{"formula": "InNp2F8", "sg": "C2/m", "xc": "r2SCAN", "formation energy [eV atom⁻¹]": -3.67}
{"formula": "Mg2In8Ga", "sg": "P4/mmm", "xc": "r2SCAN", "calculated VBM–CBM gap [eV]": 0.00}
{"formula": "Au4InSn2Sb", "sg": "I4/mmm", "xc": "r2SCAN", "formation energy [eV atom⁻¹]": -0.11}
{"formula": "KMn(SeO4)2", "sg": "P-1", "xc": "r2SCAN", "max. atomic-sphere spin moment ms [Bohr magnetons]": 3.27}
{"formula": "TiNb3V8", "sg": "P3m1", "xc": "r2SCAN", "bare Drude plasma energy [eV]": 2.56, "smallest eigenvalue of the unscreened plasma frequency tensor [eV]": 2.25, "lowest volume plasmon energy Ep [eV]": 10.18, "Q_LSP (−ε′/ε″) at 633 nm": 0.00, "total solar absorptance of an opaque surface [%]": 36, "T_vis of a 10 nm film [%]": 12}
{"formula": "Sr3Cu2Cd2As4", "sg": "P-3m1", "xc": "r2SCAN", "non-SOC r2SCAN band gap [eV]": 0.50}
{"formula": "Sc3Hf2ZrN6", "sg": "C2/m", "xc": "r2SCAN", "absolute value of the nuclear quadrupole coupling constant of zirconium [MHz]": 1.56, "highest Zr NQR frequency [MHz]": 0.465}
{"formula": "Ca2LuNbO6", "sg": "P21/c", "xc": "r2SCAN shifted to the HSE06 gap", "photon energy hν at the 1 per micron onset of direct absorption [eV]": 5.12, "calculated onset energy in excess of the band gap Eg [eV]": 0.11, "photon energy hν at the 10 per micron onset of direct absorption [eV]": 5.24, "linear absorption coefficient (direct transitions, 589 nm) [per μm]": 0.00, "maximum theoretical PV efficiency for a 0.5-micrometer-thick absorber (direct absorption only) [%]": 0.0}